{"formula": "MgYAl4", "sg": "#164", "xc": "vdW-DF3-opt2", "remark": "doubtful: it includes the strain energy of another functional's geometry", "formation energy [eV/atom]": -0.3}